Q: What does PBEsol give for the (100) surface of La2Pd4P3 [I-4m2] (6.2 Å film)?
A: The surface energy per unit area is 1.48 J m-2.